Calculated properties

Q³ α-cristobalite SiO2(101) surface (4.9 SiOH nm⁻²), loss peak (mostly the O-H stretch of weakly hydrogen-bonded OH bonded to Si; the lower in wavenumber of 2 such) in the infrared difference spectrum (after less before, reacting groups only, field normal to the surface, 20 cm-1 line width) of the step O-H* + Mo(NtBu)2(NMe2)2 → O-Mo(NtBu)2(NMe2)* + HNMe2, 1.6 nm² cell by r2SCAN+rVV10 (remark: such values missed their lab check in r2SCAN+rVV10; the product may have lower forms) => harmonic wavenumber 3697 cm-1